At the r2SCAN on HSE06 geometries level, Ga on Mg's site next to Ga on Mg's site in MgO (space group Fm-3m) (charge +1, spin 1/2, about C2v symmetry, nucleus: O with 1 Ga at 2.03 Å and 5 Mg at 2.12 to 2.20 Å, 3.67 Å from the atom with the most spin, mean of 2 alike) (remark: this charge is never the stable one) shows an e²qQ/h for ¹⁷O of -2.51 MHz and a net spin within the atom's Voronoi cell of 0.003 electrons. According to rev-vdW-DF2, inward diffusion of Cl at the Mo(111) surface (1.9 Cl atoms/nm², from its most stable site on the surface to that 2.15 to 4.3 Å deep) (remark: not checked against measurements; the saddle leads to a state with a displaced host atom) has an overall activation energy (no ZPE) of 8.52 eV, a ZPE(TS) − ZPE(IS) of 0.03 eV and a frequency factor at 300 °C of 3.6e+11 s⁻¹. According to RPBE//rev-vdW-DF2, N2 adsorbed on the (111) surface of Rh precovered with 2.5 Me-amd per nm² (1.57 nm² cell, Me-amd: N,N'-dimethylacetamidinate) (remark: the same calculation in rev-vdW-DF2 missed its lab check on clean surfaces; the clean surface's cell may differ in width) has a ΔE_ads relative to the clean surface (positive = weaker adsorption) of 0.13 eV. According to r2SCAN + harmonic transition-state theory, the Si_2O≡Si• center near the interface in model 2 of HfO2/SiO2 on Si(001) (0.5 Å into the Si from interface 1, the upper (001) face of Si against SiO2, total charge 0, reaction: Si• + H2O → Si-OH + H) (remark: one path at one site in one model; the released atom ends up bonded, not free; only H's modes are counted; no tunnelling; not checked against measurements) has a kf,H/kf,D at 125 °C of 6.3, a kf,H/kf,D at 400 °C of 3.0, a hydrogen/deuterium rate ratio of the back reaction at 125 °C of 2.6 and a hydrogen/deuterium rate ratio of the back reaction at 400 °C of 1.9. At the PBEsol (partly with r2SCAN force constants) + T-matrix and Boltzmann transport level, an aluminum atom occupying a zinc lattice site in ZnSe (charge +1, defect conc. 1E20 cm-3, w/o free-carrier scattering) (remark: the same calculation in r2SCAN missed its lab check on dopants that give free carriers; the defect's scattering is probably a little low) shows a decrease in the lattice contribution to the thermal conductivity at 300 K of 9.6 % and an increase in thermal resistivity at 300 K of 5.8 m K/kW. According to HSE06 on r2SCAN geometries, heavily Bi-doped diamond (Fd-3m, doping concentration 2.8 × 10²¹ cm⁻³, 1.56% of C lattice sites) (neutral dopants on a regular lattice, r2SCAN cell of the dopant-free crystal, SOC off) (remark: this method missed its lab check) has a calculated ΔEg on doping (host-like band edges) of -0.593 eV. According to r2SCAN-D4//ωB97X-D3(BJ), the gas-phase dissociation ScCp2H → ScCpH + Cp (remark: not checked against measurements) has a BDE(0 K) of 4.38 eV. According to hybrid DFT (HSE06), a fluorine atom occupying an arsenic lattice site in GaAs (net spin moment: 0 μB for charge +2, 1 μB for charge +1) (remark: one charge is never the lowest (negative U); other motions may carry the capture; such barriers missed their lab check, and real ones can be far lower) has an activation barrier for capture of an electron at charge +2, Marcus model of 0.01 eV. At the hybrid DFT (HSE06) level, polar orthorhombic (Pca21) HfO2 with Sc on 6.25% of the cation sites and P on 6.25% of the cation sites (stress-free, one quasi-random Hf28Sc2P2O64 cell) (remark: not checked against measurements; uncertain, as one strain is very soft) shows a BH of 158 GPa and a shear modulus (Voigt–Reuss–Hill average) of 69 GPa. At the rev-vdW-DF2 level, SiH3CH3* → CH3* + SiH3* on silicon-terminated tetragonal MoSi2(112) with 19.4 preadsorbed Mo/nm² (surface cell area 1.24 nm²) (remark: not checked against measurements; an adsorbed state may be short-lived; it may split as it lands; the surface itself rearranges; the layer rearranges into a lower form than its reference) shows a reaction energy with each species adsorbed separately of -1.29 eV. At the LAK on r2SCAN geometries level, a Zn atom (bonded to 4 O at 1.94 to 2.05 Å) in amorphous Ga-Zn oxide (Ga:Zn = 1:1) (defect-free, quenched sample 5) (remark: such values missed their lab check; a learned potential made the glass) shows a ⁶⁷Zn C_Q of 7.2 MHz. At the RPBE//rev-vdW-DF2 level, a SiH2CH3 adsorbate on Si-terminated NiSi2(111) bearing 9.5 Cl atoms nm⁻² (surface cell area 1.15 nm²) (remark: the same calculation in rev-vdW-DF2 missed its lab check on clean surfaces; the surface itself rearranges; the layer rearranges into a higher form than its reference, and a lower one may exist) shows a ΔEf (vs. CH4(g), SiH4(g), H2(g)) of 2.06 eV and a ΔE_ads relative to the clean surface (positive = weaker adsorption) of 1.99 eV. According to DFT-LDA, Ruddlesden-Popper Sr4Hf3O10 ((001) film at -2% biaxial strain, space group P21/c, the ideal Ruddlesden-Popper cell's axes a ≤ b, single domain at 0 K and fixed strain) (remark: not checked against measurements; the Ruddlesden-Popper cell can't hold tilts that may lower it) has an out-of-plane dielectric constant between fields of ±1 MV/cm of 18.7, an induced polarization along the film normal at E = 1 MV/cm of 1.57 μC/cm2 and an electrostatic energy density stored at 1 MV/cm along the film normal of 0.78 J/cm³. At the r2SCAN+rVV10 level, 2H-phase WS2 (P63/mmc) with 6.25% substitution of F for S (dopant density 2.3×10²¹ cm⁻³) (bulk layered crystal, periodic array of neutral dopants, at the undoped r2SCAN+rVV10 lattice, site symmetry m) (remark: not checked against measurements; another form is close in energy, and other methods may prefer it) shows an average linear lattice strain if the cell were allowed to relax of -0.279 %, a lattice strain Δc/c₀ at zero stress of -0.304 %, a strain normal to the c axis if the cell were allowed to relax of -0.266 %, a relative change in lattice parameter per unit dopant concentration of -1.21 Å^3 and a calculated bandgap variation arising from impurity-induced lattice strain alone of -0.013 eV. According to r2SCAN with semicore states, an O atom (bonded to 2 In and 2 Zn at 2.04 to 2.13 Å) in amorphous In-Zn oxide (In:Zn = 1:2) (defect-free, quenched sample 6) (remark: such values missed their lab check; a learned potential made the glass; the sign means little, as η is near 1) has a ¹⁷O quadrupole coupling constant (C_Q) of -2.03 MHz. At the rev-vdW-DF2 level, the surface reaction CH3CH(CH3)OH_ads → CH3CH(CH2)OH_ads + H_ads on Ir(111) with 2.9 × 10¹⁴ cm⁻² of preadsorbed PF3 (surface cell area 1.03 nm²) (remark: this method missed its lab check on clean surfaces' barriers) shows an energy barrier for the surface reaction from the adsorbed initial state of 0.70 eV and a change in apparent activation energy relative to the clean surface, both measured from the gas phase of -0.04 eV. At the rev-vdW-DF2 level, the SiF2N(CH3)2/HfSi(210) adsorption system (Si-terminated surface, crystal axes chosen so that b < c < a) shows a net adsorbate charge (Bader partitioning of the electron density) of -0.71 e, a ΔΦ (after minus before adsorption) at one adsorbate per 1.07 nm² of -0.12 eV and a highest-frequency harmonic mode of the adsorbate of 3023 cm⁻¹. According to DD-PBE0, F on O's site in amorphous In-Ga oxide (In:Ga = 1:1) (at an O site originally bonded to Ga at 1.82 Å, In at 2.03 Å, Ga at 2.11 Å) (remark: a learned potential made the glass; not checked against measurements; one site in one model; one of its charges may have a lower form; the ion has left its site, so it's more like an interstitial near a neutral vacancy; includes a lasting rearrangement of the glass) has a transition level (+/−) below Ec of -0.13 eV. At the transition-state theory on PBEsol with r2SCAN+rVV10's prefactor level, a single Ru adatom on the Cu_0.75Ag_0.25 top layer of Cu(111) (remark: not checked against measurements; the added element's arrangement is assumed; the prefactor is assumed, and may be tenfold off) shows a site-exchange rate per path with a top-layer atom, 25 °C of 0.0039 s⁻¹, a site-exchange rate per path with a top-layer atom, 100 °C of 3.8 s⁻¹, a site-exchange rate per path with a top-layer atom, 250 °C of 9600 s⁻¹ and a site-exchange rate per path with a top-layer atom, 400 °C of 740000 s⁻¹. At the r2SCAN on HSE06 geometries level, interstitial Pt in wurtzite GaN (space group P63mc) (charge +1, spin 1/2, about C1 symmetry, nucleus: N with 3 Ga at 1.90 to 2.05 Å and 1 Pt at 1.97 Å, 1.97 Å from the atom with the most spin) (remark: in a test radical the isotropic part was over 25% off the all-electron value) shows an a_iso(¹⁴N) of 16.5 MHz and a dipolar hyperfine coupling T of ¹⁴N (A∥ = A_iso + 2T) of 12.4 MHz. According to DFT (r2SCAN), an O atom (bonded to 2 Ga and 1 Zn; 2.85 Å from the defect) at an O vacancy (charge +2; the missing O was bonded to 3 Ga; nearest metals Ga at 2.2 Å, Ga at 2.5 Å, Ga at 2.6 Å, Ga at 3.1 Å and Zn at 3.1 Å) in gallium zinc oxide (amorphous, 5 Ga per 1 Zn) (remark: such values missed their lab check; a learned potential made the glass) has a ¹⁷O quadrupole coupling constant (C_Q) of 5.18 MHz and an asymmetry parameter η of the electric field gradient tensor of 0.57. At the hybrid DFT (HSE06) level, a pair made of an indium substitutional and a sulfur substitutional in Si (net spin moment: 0 μB for charge +1, 1 μB for charge 0) (remark: such barriers missed their lab check, and real ones can be far lower) shows an activation barrier for capture of an electron at charge +1, Marcus model of 0.10 eV. According to PBE0-D3(BJ)/SMD//B3LYP-D4, the wet-etch step in which HF, with H3O⁺ present, breaks the Si-Si bond of SiF2-Si on an edge of a ten-atom silicon cluster terminated by H (cluster model of the (100) Si face), in aqueous solution (1 M pre-complexed etchant, +3 explicit H2O, associative route) (remark: this method missed its lab check; B3LYP-D4 and ωB97M-V disagree, so the saddle may be misplaced) has an activation free energy at 25 °C (largest rise from the reactants or any earlier minimum) of 105.2 kJ mol⁻¹ and a decadic logarithm of the Eyring–Polanyi rate per bond in s⁻¹ at 25 °C with the pre-formed etchant complex at 1 mol dm⁻³ of -5.6. According to hybrid DFT (HSE06), a pair made of a gallium atom occupying a zirconium lattice site and a gallium atom occupying a zirconium lattice site in monoclinic ZrO2 (lowest-energy configuration for each charge state) (remark: not checked against measurements) has an Ω_rel at q = 0 of -1.4 Å^3, a rate of change of formation energy with (001) in-plane biaxial tensile strain at charge 0 of 158 meV/% and a strain derivative of the defect formation energy under uniaxial tension along [100], charge state 0 of 43 meV/%.